DFT results

Within DFT-r2SCAN, TiMoNi2B2 (No. 11) is found to have a theoretical band gap Eg of 0.00 eV.